Computed values

Ir1 Rh1 Sr2 Zn4 (space group Amm2, no. 38), +3.38% [001]/[100] shear strain | HISS | calculated bandgap: 0.00 eV
B6 Y1 (space group Pm-3m, no. 221) | TASK | calculated bandgap: 0.00 eV
Ni3Cd (space group I4/mmm) | SCAN | calculated bandgap: 0.00 eV
MoSn2S6 (space group P-31m) | HSEsol | calculated bandgap: 0.00 eV
Hg4 Mg3 Se7 (space group R3m, no. 160), R3m ordering, 29% unlike pairs | HSE | calculated bandgap: 0.62 eV
GaBiS2 (space group R-3m) | HSE | calculated bandgap: 0.00 eV
SrFe2O6 (space group P63/mcm), on the lattice of SrRu2O6 | N12 | calculated bandgap: 0.00 eV
Br1 C6 Cl2 N3 O6 (space group C2, no. 5), at a pressure of 1.5 GPa | CAM-B3LYP | calculated bandgap: 6.85 eV
Ga8 S3 Se4 Te1 (space group P3m1, no. 156), -2.4% (0001) biaxial strain, out-of-plane dimension fixed | HSE06+D3 | calculated bandgap: 0.78 eV
Fe3 Zn1 (space group Immm, no. 71) | LDA | calculated bandgap: 0.00 eV
Al2 Pd5 Y1 (space group I4/mmm, no. 139), at a pressure of 10 GPa | LAK | calculated bandgap: 0.00 eV
B2 Ni5 (space group Cmmm, no. 65), spin-restricted | HSE | calculated bandgap: 0.00 eV
Cd1 Hf1 N2 (space group I4_1/amd, no. 141) | HSEsol | calculated bandgap: 1.53 eV
Al3 Cu1 Mo2 (space group P4/mmm, no. 123), in the unit cell of Ti3Mo2Cu | r²SCAN-L | calculated bandgap: 0.00 eV
Br3 H2 I1 Sc2 (space group P3m1, no. 156) | sX-LDA | calculated bandgap: 2.84 eV
C4 Ti2 V1 Zr1 (space group C2/m, no. 12), -1.2% biaxial strain parallel to (001) | revTPSS | calculated bandgap: 0.00 eV